{"compound": "pristine W(110)", "system": "Cl atom (in ClSi; bonded to Si) of reacted SiCl2 (split into ClSi (on W) and Cl (on W)), surface coverage 0.88 nm⁻²", "method": "r2SCAN+rVV10", "remark": "other products may be lower", "bond length Cl-Si [Å]": 2.05, "height above the adsorbate-free surface's top heavy atom [Å]": 3.8}
{"compound": "hydroxyl-covered (0001) face of alpha-Al2O3 bearing 15.3 bridged OH groups per square nanometre", "system": "Cl atom (in ClHSi; bonded to Si; accepting an H bond from O) of the adsorbed product of the step O-H* + O-SiHCl2* → (O)2SiHCl* + HCl (earlier: SiHCl3 binds at O-H and loses Cl as HCl), surface coverage 0.73 nm⁻²", "method": "r2SCAN+rVV10", "remark": "the product may have lower forms", "bond length Cl-Si [Å]": 2.19, "hydrogen-bond length from H to its acceptor (accepted from O) [Å]": 2.10, "height above the adsorbate-free surface's top heavy atom [Å]": 2.5}
{"compound": "bare, unpassivated (001) surface of the C54 polymorph of TiSi2", "system": "Cl atom (bonded to Si, and to Ti of the surface; one of 2 alike) of intact adsorbed SiCl2, surface coverage 0.64 nm⁻²", "method": "r2SCAN+rVV10", "remark": "the thin slab distorts; the surface is metastable, as it has a lower form; at best metastable, as a reacted form is lower", "bond length Cl-Si [Å]": 2.15, "bond length Cl-Ti (to the surface) [Å]": 2.80, "height above the adsorbate-free surface's top heavy atom [Å]": 2.7}